{"formula": "MgRuNbO6", "sg": "P4_2nm, #102", "xc": "r2SCAN", "net moment [μB per atom]": 0.0}
{"formula": "KPuBr6", "sg": "R-3, #148", "xc": "r²SCAN+rVV10", "net moment [μB per atom]": 0.0}
{"formula": "MgV4Sb2(PO4)6", "sg": "C2, #5", "xc": "r²SCAN+U", "net moment [μB per atom]": 0.0}
{"formula": "Sc2OBr2", "sg": "C2/m, #12", "xc": "r²SCAN+rVV10", "net moment [μB per atom]": 0.0}